First-principles data

We ran ωB97X-D3(BJ) on gaseous NiMe2(tmeda)⁺ (doublet, cation of: dimethyl(tetramethylethylenediamine)nickel) and found that its shortest centre–ligand Ni–C bond distance is 1.897 Å, its longest Ni–C distance from the central atom to a ligand is 1.914 Å, its shortest centre–ligand Ni–N bond distance is 2.064 Å, its longest Ni–N distance from the central atom to a ligand is 2.074 Å, its ∠C–Ni–C is 83 deg and its smallest angle subtended at nickel by its carbon and nitrogen neighbours is 101 deg.
When a nitrogen–vacancy defect pair (N(O)–Vac(Al)) in theta-alumina (C2/m) (charge +1, spin 1/2, on the Al site with 4 O at a mean 1.77 Å and the O site with 3 Al at a mean 1.83 Å, about C1 symmetry, nucleus: O with 1 N at 1.20 Å and 2 Al at 2.00 to 2.07 Å, 1.2 Å from the atom with the most spin) is calculated with r2SCAN on HSE06 geometries, the spin-up minus spin-down electron count in the atom's Voronoi cell is 0.166 electrons.